Computed values

## trigonal MgCoC (space group P3m1, no. 156)
r2SCAN results
heat of formation: 0.08 eV atom⁻¹

## AgCuFe2Se4 (space group I-4)
r2SCAN results
G-modulus: 17 GPa
Young's modulus: 46 GPa